| Crystal | System | Method | Remark | E_ads − E_ads(clean surface), positive if weaker [eV] |
|---|---|---|---|---|
| MoO2Cl2 on Si-terminated Mo3Si(110) with 17.7 preadsorbed Si atoms per nm² | 1.35 nm² cell | RPBE//rev-vdW-DF2 | the same calculation in rev-vdW-DF2 missed its lab check on clean surfaces; the surface itself rearranges; the layer rearranges into a higher form than its reference, and a lower one may exist; an adsorbed state may be short-lived; it may split as it lands; the search may have missed a lower arrangement of the layer | -0.07 |
| SiCl4 adsorbed on Si-terminated PtSi(011) (axes b < a < c) carrying 17.7 preadsorbed Pt per nm² | 1.58 nm² cell | optB88-vdW//rev-vdW-DF2 | the same calculation in rev-vdW-DF2 missed its lab check on clean surfaces; it binds differently on the clean surface | -0.23 |
| RuF5 adsorbed on the CH3-precovered Al-terminated RuAl(100) surface (5.6 CH3/nm²) | 1.07 nm² cell | r2SCAN+rVV10//rev-vdW-DF2 | the same calculation in rev-vdW-DF2 missed its lab check on clean surfaces; the layer rearranges into a higher form than its reference, and a lower one may exist; it may split as it lands | 1.47 |
| atomic I adsorbed on Co/Si-terminated CoSi(100) precovered with 0.6 iPr-dad per nm² | 1.56 nm² cell, iPr-dad: 1,4-diisopropyl-1,4-diazabutadiene | optB88-vdW//rev-vdW-DF2 | the same calculation in rev-vdW-DF2 missed its lab check on clean surfaces; the clean surface's cell may differ in width | -0.21 |
| Co(EtCp)2 adsorbed on Si-terminated CoSi2(111) precovered with 2.0 (EtCp) per nm² | 1.49 nm² cell | rev-vdW-DF2 | this method missed its lab check on clean surfaces; includes a transfer of charge that depends on the cell, and is probably overstated; the search may have missed a lower arrangement of the layer | 0.84 |
| RhCl3* on Al/Rh-terminated RhAl(110) precovered with 7.9 CH3/nm² | 1.01 nm² cell | r2SCAN+rVV10//rev-vdW-DF2 | the same calculation in rev-vdW-DF2 missed its lab check on clean surfaces; an adsorbed state may be short-lived; it may split as it lands | 2.36 |
| CH3CHOH on Ir(111) with 1.9 hfac nm⁻² preadsorbed | 1.61 nm² cell, hfac: hexafluoroacetylacetonate | rev-vdW-DF2 | this method missed its lab check on clean surfaces; the clean surface's cell may differ in width | -0.02 |
| Ni(CO)4 adsorbed on Al/Ni-terminated NiAl(110) precovered with 12.8 Al per nm² | 0.94 nm² cell | rev-vdW-DF2 | this method missed its lab check on clean surfaces; the surface itself rearranges; an adsorbed state may be short-lived; the clean surface was searched harder than the layer | 0.92 |
| RuCl2(CO)3 adsorbed on Ru/Si-terminated CsCl-type RuSi(110) precovered with 4.1 I per nm² | 0.97 nm² cell | rev-vdW-DF2 | this method missed its lab check on clean surfaces; it binds differently on the clean surface | 1.38 |
| Si3H8 adsorbed on I-precovered (5.2 nm⁻²) Si-terminated NbSi2(10-12) | 1.53 nm² cell | optB88-vdW//rev-vdW-DF2 | the same calculation in rev-vdW-DF2 missed its lab check on clean surfaces; an adsorbed state may be short-lived; it may split as it lands; it binds differently on the clean surface | 0.43 |
| Al(CH3)3 adsorbed on Al-terminated Al3Ta(110) precovered with 8.6 Cl per nm² | 1.4 nm² cell | RPBE//rev-vdW-DF2 | the same calculation in rev-vdW-DF2 missed its lab check on clean surfaces; the surface itself rearranges; the layer rearranges into a lower form than its reference; an adsorbed state may be short-lived; the layer has a lower arrangement that the search missed; may include a further rebuilding of the surface; it binds differently on the clean surface | 0.46 |
| SiCl4 adsorbate on delta-Ni2Si(100) indexed with b < a < c, Ni termination, precovered with Si at 15.3 nm⁻² | 1.05 nm² cell | rev-vdW-DF2 | this method missed its lab check on clean surfaces; it binds differently on the clean surface | 0.48 |
| MoF6 adsorbed on (112)-oriented, Si-terminated tetragonal MoSi2 after prior adsorption of 6.5 Cl atoms/nm² | 1.24 nm² cell | optB88-vdW//rev-vdW-DF2 | the same calculation in rev-vdW-DF2 missed its lab check on clean surfaces; the surface itself rearranges; the layer rearranges into a higher form than its reference, and a lower one may exist; a ligand has nearly left the adsorbed molecule; may include a further rebuilding of the surface | 1.51 |
| CH3 adsorbed on the (0001) surface of Ru precovered with 1.9 chd per nm² | 1.59 nm² cell, chd: 1,3-cyclohexadiene | rev-vdW-DF2 | this method missed its lab check on clean surfaces; the clean surface's cell may differ in width | 0.19 |
| Al(N(CH3)2)3 adsorbed on Al-terminated θ-CuAl2(001) precovered with 3.3 (Cp) per nm² | 1.83 nm² cell | RPBE//rev-vdW-DF2 | the same calculation in rev-vdW-DF2 missed its lab check on clean surfaces; it binds differently on the clean surface | 1.61 |
| TiBr4 adsorbed on the C2H5-precovered Al-terminated Al3Ti(110) surface (5.7 C2H5/nm²) | 1.4 nm² cell | r2SCAN+rVV10//rev-vdW-DF2 | the same calculation in rev-vdW-DF2 missed its lab check on clean surfaces; may include the slab's own magnetism; the program warned about an electronic state; it binds differently on the clean surface | 2.06 |
| Ni(iPr-amd)2 adsorbed on Ni/Si-terminated NiSi(111) precovered with 3.9 I per nm² | 1.54 nm² cell, iPr-amd: N,N'-diisopropylacetamidinate | optB88-vdW//rev-vdW-DF2 | the same calculation in rev-vdW-DF2 missed its lab check on clean surfaces; the clean surface was searched harder than the layer; it binds differently on the clean surface | 2.00 |
| CHOH adsorbed on the (111) surface of Rh precovered with 2.5 Me-amd per nm² | 1.57 nm² cell, Me-amd: N,N'-dimethylacetamidinate | optB88-vdW//rev-vdW-DF2 | the same calculation in rev-vdW-DF2 missed its lab check on clean surfaces; the clean surface's cell may differ in width | -0.13 |
| H2 on the (321) surface of molybdenum precovered with 1.8 C6H6 species per nm² | 1.67 nm² cell | rev-vdW-DF2 | this method missed its lab check on clean surfaces; it may split as it lands; the clean surface's cell may differ in width | 0.12 |
| TaCl5 on Si-terminated TaSi2(10-12) with 11.8 preadsorbed Si atoms per nm² | 1.53 nm² cell | rev-vdW-DF2 | this method missed its lab check on clean surfaces; a ligand has nearly left the adsorbed molecule; the clean surface was searched harder than the layer | 0.56 |
| H2 adsorbed on Al/Ir-terminated IrAl(110) precovered with 3.9 Al per nm² | 1.02 nm² cell | rev-vdW-DF2 | this method missed its lab check on clean surfaces; it may split as it lands | -0.02 |
| IrCl3 adsorbed on Si-terminated IrSi(011) (axes b < a < c) precovered with 7.6 CH3 per nm² | 1.57 nm² cell | optB88-vdW//rev-vdW-DF2 | the same calculation in rev-vdW-DF2 missed its lab check on clean surfaces; the layer rearranges into a higher form than its reference, and a lower one may exist; it may split as it lands; a bond is so stretched that an adsorbate may be little more than its pieces; an adsorbed state may be short-lived | 2.46 |